Relaxed structures from a DFT study of the etch step *TiBr2 + *Br → TiBr3(g) (the Ti is an adatom, and takes Br from the terrace) on Ti(0001) with 3.4 Br per nm² on its terrace

They can include metastable forms and reference structures, such as a clean host or a free molecule. Learned potentials proposed many of the starting structures, and made any amorphous part.

A slab (Br6Ti65, net moment 10.7 μB), relaxed in r2SCAN+rVV10 with the first 32 atoms held:
71
Lattice="11.7103 0 0 -5.8552 10.1414 0 0 0 22.5" pbc="T T F"
Ti 0 1.69 6
Ti 2.928 1.69 6
Ti 5.855 1.69 6
Ti 8.783 1.69 6
Ti -1.464 4.226 6
Ti 1.464 4.226 6
Ti 4.391 4.226 6
Ti 7.319 4.226 6
Ti -2.928 6.761 6
Ti 0 6.761 6
Ti 2.928 6.761 6
Ti 5.855 6.761 6
Ti -4.391 9.296 6
Ti -1.464 9.296 6
Ti 1.464 9.296 6
Ti 4.391 9.296 6
Ti 1.464 0.845 8.313
Ti 4.391 0.845 8.313
Ti 7.319 0.845 8.313
Ti 10.246 0.845 8.313
Ti 0 3.381 8.313
Ti 2.928 3.381 8.313
Ti 5.855 3.381 8.313
Ti 8.783 3.381 8.313
Ti -1.464 5.916 8.313
Ti 1.464 5.916 8.313
Ti 4.391 5.916 8.313
Ti 7.319 5.916 8.313
Ti -2.928 8.451 8.313
Ti 0 8.451 8.313
Ti 2.928 8.451 8.313
Ti 5.855 8.451 8.313
Ti 4.306 4.274 10.523
Ti 5.865 1.567 10.633
Ti 7.43 4.278 10.633
Ti 0.036 1.657 10.733
Ti -2.959 6.772 10.73
Ti -1.49 9.317 10.729
Ti 4.437 9.28 10.733
Ti 2.956 1.721 10.786
Ti 8.751 1.708 10.824
Ti -1.49 4.178 10.79
Ti 1.451 4.286 10.771
Ti 2.869 6.74 10.772
Ti 5.842 6.719 10.786
Ti -4.401 9.301 10.814
Ti 1.491 9.341 10.789
Ti -0.004 6.762 10.864
Ti 5.82 3.4 12.493
Ti 0.035 3.311 12.88
Ti 3.046 3.461 12.923
Ti 4.381 5.77 12.924
Ti -2.863 8.413 12.895
Ti 3.003 8.455 12.879
Ti 10.267 0.832 13.032
Ti 4.444 0.897 13.016
Ti 7.3 5.842 13.016
Ti -1.582 5.886 12.97
Ti -0.034 8.566 12.97
Ti 1.547 0.889 13.052
Ti 7.255 0.974 13.088
Ti 8.637 3.37 13.089
Ti 5.857 8.355 13.052
Ti 1.474 5.908 13.154
Ti 5.36 3.665 14.742
Br -0.24 4.834 14.993
Br 1.547 7.929 14.993
Br -5.699 10.05 15.038
Br 8.781 1.69 15.13
Br 3.335 2.002 15.215
Br 5.787 6.251 15.216

A slab (Br6Ti65, net moment 9.8 μB), relaxed in r2SCAN+rVV10 with the first 32 atoms held:
71
Lattice="11.7103 0 0 -5.8552 10.1414 0 0 0 22.5" pbc="T T F"
Ti 0 1.69 6
Ti 2.928 1.69 6
Ti 5.855 1.69 6
Ti 8.783 1.69 6
Ti -1.464 4.226 6
Ti 1.464 4.226 6
Ti 4.391 4.226 6
Ti 7.319 4.226 6
Ti -2.928 6.761 6
Ti 0 6.761 6
Ti 2.928 6.761 6
Ti 5.855 6.761 6
Ti -4.391 9.296 6
Ti -1.464 9.296 6
Ti 1.464 9.296 6
Ti 4.391 9.296 6
Ti 1.464 0.845 8.313
Ti 4.391 0.845 8.313
Ti 7.319 0.845 8.313
Ti 10.246 0.845 8.313
Ti 0 3.381 8.313
Ti 2.928 3.381 8.313
Ti 5.855 3.381 8.313
Ti 8.783 3.381 8.313
Ti -1.464 5.916 8.313
Ti 1.464 5.916 8.313
Ti 4.391 5.916 8.313
Ti 7.319 5.916 8.313
Ti -2.928 8.451 8.313
Ti 0 8.451 8.313
Ti 2.928 8.451 8.313
Ti 5.855 8.451 8.313
Ti 4.377 4.077 10.637
Ti 2.823 6.808 10.578
Ti 6.01 6.831 10.596
Ti 8.812 1.608 10.707
Ti -1.368 4.229 10.725
Ti 7.184 4.299 10.721
Ti -4.416 9.318 10.692
Ti -0.021 1.677 10.828
Ti 2.868 1.71 10.752
Ti 5.943 1.775 10.793
Ti 1.492 4.244 10.788
Ti -2.928 6.627 10.811
Ti -0.034 6.822 10.82
Ti 4.39 9.209 10.768
Ti -1.439 9.298 10.839
Ti 1.404 9.295 10.801
Ti 4.388 5.954 12.483
Ti 8.723 3.402 12.764
Ti 7.376 0.874 12.938
Ti 4.39 0.959 12.927
Ti 1.564 5.932 12.945
Ti -3.026 8.404 12.917
Ti 1.515 0.73 12.957
Ti 10.221 0.712 13.017
Ti 3.01 3.462 13.007
Ti -1.43 5.806 12.978
Ti 2.927 8.347 12.975
Ti 5.864 8.334 12.975
Ti 0.042 3.355 13.076
Ti 5.804 3.533 13.117
Ti 7.157 5.908 13.106
Ti 0.012 8.438 13.167
Ti 4.592 6.249 14.806
Br 9.904 2.531 14.922
Br 5.891 0.344 15.014
Br 1.729 2.37 15.007
Br -1.752 7.399 15.01
Br 4.372 8.838 15.216
Br 6.493 4.654 15.488

A slab (Br6Ti65, net moment 9.9 μB), relaxed in r2SCAN+rVV10 with the first 32 atoms held:
71
Lattice="11.7103 0 0 -5.8552 10.1414 0 0 0 22.5" pbc="T T F"
Ti 0 1.69 6
Ti 2.928 1.69 6
Ti 5.855 1.69 6
Ti 8.783 1.69 6
Ti -1.464 4.226 6
Ti 1.464 4.226 6
Ti 4.391 4.226 6
Ti 7.319 4.226 6
Ti -2.928 6.761 6
Ti 0 6.761 6
Ti 2.928 6.761 6
Ti 5.855 6.761 6
Ti -4.391 9.296 6
Ti -1.464 9.296 6
Ti 1.464 9.296 6
Ti 4.391 9.296 6
Ti 1.464 0.845 8.313
Ti 4.391 0.845 8.313
Ti 7.319 0.845 8.313
Ti 10.246 0.845 8.313
Ti 0 3.381 8.313
Ti 2.928 3.381 8.313
Ti 5.855 3.381 8.313
Ti 8.783 3.381 8.313
Ti -1.464 5.916 8.313
Ti 1.464 5.916 8.313
Ti 4.391 5.916 8.313
Ti 7.319 5.916 8.313
Ti -2.928 8.451 8.313
Ti 0 8.451 8.313
Ti 2.928 8.451 8.313
Ti 5.855 8.451 8.313
Ti 4.407 4.057 10.596
Ti 2.835 6.829 10.579
Ti 5.976 6.847 10.636
Ti 8.827 1.608 10.724
Ti 2.894 1.7 10.694
Ti -1.379 4.241 10.707
Ti 7.188 4.304 10.722
Ti 0.002 1.713 10.829
Ti 5.966 1.756 10.811
Ti 1.538 4.272 10.767
Ti -2.958 6.643 10.793
Ti -0.03 6.814 10.801
Ti -4.437 9.339 10.751
Ti -1.451 9.274 10.838
Ti 1.395 9.293 10.82
Ti 4.389 9.264 10.789
Ti 4.357 5.899 12.483
Ti 8.732 3.422 12.765
Ti 4.382 0.953 12.919
Ti -1.462 5.851 12.938
Ti -3.025 8.397 12.925
Ti 2.963 8.355 12.946
Ti 1.588 0.856 12.961
Ti 7.43 0.872 12.976
Ti 3.033 3.43 12.974
Ti 0.105 3.468 13.016
Ti 1.553 5.969 12.974
Ti 5.827 8.339 13.007
Ti 10.287 0.824 13.076
Ti 5.779 3.524 13.106
Ti 7.162 5.883 13.116
Ti 0.017 8.446 13.166
Ti 4.204 5.573 14.805
Br -1.629 2.839 14.921
Br 5.893 0.35 15.009
Br -1.744 7.402 15.013
Br -5.587 9.994 15.007
Br 1.849 4.471 15.214
Br 6.536 4.726 15.487

A slab (Br3Ti64, net moment 4.2 μB), relaxed in r2SCAN+rVV10 with the first 32 atoms held:
67
Lattice="11.7103 0 0 -5.8552 10.1414 0 0 0 22.5" pbc="T T F"
Ti 0 1.69 6
Ti 2.928 1.69 6
Ti 5.855 1.69 6
Ti 8.783 1.69 6
Ti -1.464 4.226 6
Ti 1.464 4.226 6
Ti 4.391 4.226 6
Ti 7.319 4.226 6
Ti -2.928 6.761 6
Ti 0 6.761 6
Ti 2.928 6.761 6
Ti 5.855 6.761 6
Ti -4.391 9.296 6
Ti -1.464 9.296 6
Ti 1.464 9.296 6
Ti 4.391 9.296 6
Ti 1.464 0.845 8.313
Ti 4.391 0.845 8.313
Ti 7.319 0.845 8.313
Ti 10.246 0.845 8.313
Ti 0 3.381 8.313
Ti 2.928 3.381 8.313
Ti 5.855 3.381 8.313
Ti 8.783 3.381 8.313
Ti -1.464 5.916 8.313
Ti 1.464 5.916 8.313
Ti 4.391 5.916 8.313
Ti 7.319 5.916 8.313
Ti -2.928 8.451 8.313
Ti 0 8.451 8.313
Ti 2.928 8.451 8.313
Ti 5.855 8.451 8.313
Ti 2.935 1.688 10.72
Ti 1.435 4.208 10.738
Ti 7.331 4.219 10.713
Ti 2.961 6.742 10.733
Ti -4.385 9.291 10.719
Ti 4.392 9.331 10.739
Ti -0.019 1.701 10.791
Ti 5.858 1.715 10.78
Ti 8.801 1.661 10.75
Ti -1.429 4.224 10.75
Ti 4.389 4.249 10.766
Ti -2.946 6.746 10.78
Ti -0.009 6.827 10.793
Ti 5.834 6.751 10.766
Ti -1.448 9.287 10.843
Ti 1.402 9.272 10.793
Ti 1.495 0.827 12.904
Ti 2.924 3.377 12.916
Ti 5.87 3.436 12.939
Ti 8.76 3.394 12.926
Ti 1.482 5.909 12.896
Ti 7.279 5.876 12.94
Ti 2.942 8.438 12.896
Ti 5.857 8.458 12.917
Ti 10.259 0.799 13.018
Ti 4.351 0.909 12.984
Ti 7.368 0.856 12.956
Ti 0.046 3.393 13.018
Ti -1.448 5.867 12.955
Ti 4.378 5.924 12.996
Ti -3.005 8.452 12.984
Ti 0.003 8.449 13.177
Br 5.916 0.313 15.037
Br 10.195 2.566 15.004
Br -1.707 7.396 15.037

A slab (Br6Ti65, net moment 9.6 μB), relaxed in r2SCAN+rVV10 with the first 32 atoms held:
71
Lattice="11.7103 0 0 -5.8552 10.1414 0 0 0 22.5" pbc="T T F"
Ti 0 1.69 6
Ti 2.928 1.69 6
Ti 5.855 1.69 6
Ti 8.783 1.69 6
Ti -1.464 4.226 6
Ti 1.464 4.226 6
Ti 4.391 4.226 6
Ti 7.319 4.226 6
Ti -2.928 6.761 6
Ti 0 6.761 6
Ti 2.928 6.761 6
Ti 5.855 6.761 6
Ti -4.391 9.296 6
Ti -1.464 9.296 6
Ti 1.464 9.296 6
Ti 4.391 9.296 6
Ti 1.464 0.845 8.313
Ti 4.391 0.845 8.313
Ti 7.319 0.845 8.313
Ti 10.246 0.845 8.313
Ti 0 3.381 8.313
Ti 2.928 3.381 8.313
Ti 5.855 3.381 8.313
Ti 8.783 3.381 8.313
Ti -1.464 5.916 8.313
Ti 1.464 5.916 8.313
Ti 4.391 5.916 8.313
Ti 7.319 5.916 8.313
Ti -2.928 8.451 8.313
Ti 0 8.451 8.313
Ti 2.928 8.451 8.313
Ti 5.855 8.451 8.313
Ti 3.055 6.823 10.549
Ti 1.456 4.074 10.617
Ti -0.182 6.832 10.646
Ti 8.777 1.603 10.732
Ti 2.962 1.703 10.715
Ti 7.229 4.216 10.717
Ti -1.406 9.335 10.684
Ti 5.893 1.694 10.794
Ti -0.08 1.791 10.83
Ti 4.332 4.248 10.804
Ti -1.362 4.314 10.771
Ti -2.931 6.643 10.796
Ti 5.874 6.793 10.77
Ti 1.473 9.208 10.781
Ti -4.411 9.301 10.844
Ti 4.455 9.321 10.794
Ti 1.48 5.961 12.423
Ti 8.801 3.38 12.8
Ti 4.329 0.818 12.875
Ti 7.28 5.821 12.932
Ti -2.775 8.42 12.885
Ti 7.313 0.751 13.037
Ti 10.221 0.858 12.979
Ti 1.478 0.961 12.954
Ti 2.816 3.417 13.006
Ti 5.755 3.377 13.049
Ti 4.284 5.957 12.983
Ti 2.937 8.321 12.956
Ti 0.006 8.396 12.993
Ti 0.012 3.592 13.144
Ti 5.831 8.388 13.097
Ti -1.396 5.934 13.283
Ti 1.724 6.111 14.715
Br 0.037 0.095 15.016
Br 7.429 2.597 14.958
Br -3.461 7.06 15.009
Br 3.813 4.509 15.236
Br 1.478 8.725 15.219
Br -0.405 4.751 15.559

A slab (Br6Ti65, net moment 8.6 μB), relaxed in r2SCAN+rVV10 with the first 32 atoms held:
71
Lattice="11.7103 0 0 -5.8552 10.1414 0 0 0 22.5" pbc="T T F"
Ti 0 1.69 6
Ti 2.928 1.69 6
Ti 5.855 1.69 6
Ti 8.783 1.69 6
Ti -1.464 4.226 6
Ti 1.464 4.226 6
Ti 4.391 4.226 6
Ti 7.319 4.226 6
Ti -2.928 6.761 6
Ti 0 6.761 6
Ti 2.928 6.761 6
Ti 5.855 6.761 6
Ti -4.391 9.296 6
Ti -1.464 9.296 6
Ti 1.464 9.296 6
Ti 4.391 9.296 6
Ti 1.464 0.845 8.313
Ti 4.391 0.845 8.313
Ti 7.319 0.845 8.313
Ti 10.246 0.845 8.313
Ti 0 3.381 8.313
Ti 2.928 3.381 8.313
Ti 5.855 3.381 8.313
Ti 8.783 3.381 8.313
Ti -1.464 5.916 8.313
Ti 1.464 5.916 8.313
Ti 4.391 5.916 8.313
Ti 7.319 5.916 8.313
Ti -2.928 8.451 8.313
Ti 0 8.451 8.313
Ti 2.928 8.451 8.313
Ti 5.855 8.451 8.313
Ti 1.482 4.096 10.582
Ti 3.087 6.848 10.617
Ti -0.153 6.858 10.584
Ti 5.819 1.711 10.652
Ti 8.818 1.763 10.713
Ti -2.97 6.718 10.743
Ti 5.869 6.656 10.737
Ti 0.02 1.633 10.794
Ti 2.907 1.698 10.835
Ti -1.375 4.243 10.804
Ti 7.367 4.216 10.797
Ti 4.304 4.259 10.803
Ti 1.458 9.16 10.768
Ti -4.367 9.311 10.839
Ti -1.398 9.328 10.81
Ti 4.297 9.343 10.797
Ti 1.428 5.935 12.402
Ti 7.321 0.856 12.758
Ti 4.473 0.925 12.935
Ti 10.177 0.922 12.948
Ti 5.851 3.355 12.934
Ti 5.786 8.353 12.908
Ti 0.122 3.416 12.978
Ti 7.313 5.949 13.014
Ti -1.357 5.98 12.969
Ti -2.847 8.364 12.972
Ti 1.467 0.852 13.144
Ti 8.873 3.432 13.083
Ti 2.854 3.492 13.097
Ti 4.248 5.96 13.061
Ti 0.073 8.332 13.114
Ti 2.843 8.371 13.119
Ti 1.262 5.878 14.713
Br 7.211 4.199 15.039
Br -2.598 10.036 15.003
Br 5.537 9.97 14.979
Br -0.912 4.496 15.214
Br 3.532 4.736 15.419
Br 1.502 8.37 15.444

A slab (Br6Ti65, net moment 7.2 μB), relaxed in r2SCAN+rVV10 with the first 32 atoms held:
71
Lattice="11.7103 0 0 -5.8552 10.1414 0 0 0 22.5" pbc="T T F"
Ti 0 1.69 6
Ti 2.928 1.69 6
Ti 5.855 1.69 6
Ti 8.783 1.69 6
Ti -1.464 4.226 6
Ti 1.464 4.226 6
Ti 4.391 4.226 6
Ti 7.319 4.226 6
Ti -2.928 6.761 6
Ti 0 6.761 6
Ti 2.928 6.761 6
Ti 5.855 6.761 6
Ti -4.391 9.296 6
Ti -1.464 9.296 6
Ti 1.464 9.296 6
Ti 4.391 9.296 6
Ti 1.464 0.845 8.313
Ti 4.391 0.845 8.313
Ti 7.319 0.845 8.313
Ti 10.246 0.845 8.313
Ti 0 3.381 8.313
Ti 2.928 3.381 8.313
Ti 5.855 3.381 8.313
Ti 8.783 3.381 8.313
Ti -1.464 5.916 8.313
Ti 1.464 5.916 8.313
Ti 4.391 5.916 8.313
Ti 7.319 5.916 8.313
Ti -2.928 8.451 8.313
Ti 0 8.451 8.313
Ti 2.928 8.451 8.313
Ti 5.855 8.451 8.313
Ti 1.474 4.015 10.634
Ti -0.12 6.832 10.588
Ti 3.07 6.836 10.602
Ti 5.907 1.636 10.677
Ti -0.117 1.728 10.72
Ti 7.367 4.27 10.68
Ti 3.022 1.723 10.788
Ti 8.767 1.694 10.792
Ti -1.378 4.302 10.791
Ti 4.258 4.265 10.782
Ti 5.823 6.668 10.821
Ti -2.949 6.778 10.819
Ti 1.46 9.209 10.811
Ti -4.381 9.269 10.814
Ti -1.465 9.3 10.782
Ti 4.366 9.355 10.752
Ti 1.475 5.891 12.422
Ti 5.872 3.376 12.742
Ti 4.529 0.877 12.926
Ti 1.378 0.968 12.871
Ti 7.323 0.785 13.019
Ti 10.256 0.825 13.02
Ti 8.79 3.423 12.968
Ti 0.077 3.463 13.033
Ti 7.334 5.857 12.972
Ti -1.346 5.966 13.043
Ti 0.024 8.339 13.038
Ti 2.948 8.299 13.013
Ti 5.77 8.434 12.959
Ti 4.244 5.837 13.118
Ti -2.871 8.488 13.074
Ti 2.885 3.406 13.251
Ti 1.39 5.967 14.733
Br 2.926 1.048 14.973
Br 8.762 1.743 15.041
Br 7.241 7.576 15.003
Br 1.495 8.492 15.324
Br -0.76 4.678 15.365
Br 3.561 4.801 15.526
